Task: estimate the PBE result for a mercury dopant on a lithium site in rhombohedral lithium thiogallate (LiGaS₂) (space group R3m) (on 1 of 7 sublattice sites).
Answer: lattice parameter a 3.924 Å, c 19.45 Å, average bond length at the dopant site (4 nearest neighbors) 2.588 Å and ΔV_atom/V_atom 3.859 %

Task: estimate the PBEsol result for an iridium dopant on a platinum site in cubic ZrPtGe (space group F4̄3m) (on 1 of 8 sublattice sites).
Answer: lattice parameter a 6.134 Å, average bond length at the dopant site (8 nearest neighbors) 2.632 Å and ΔV_atom/V_atom 0.048 %